Computed values

r²SCAN predicts that LiCuSi (space group Pnma) has a reflectivity difference ΔR between polarisations at λ = 532 nm of 15 points.

r²SCAN predicts that cubic Hf₄CN₃ (space group #221) has a reflectivity difference ΔR between polarisations at λ = 532 nm of 0 points.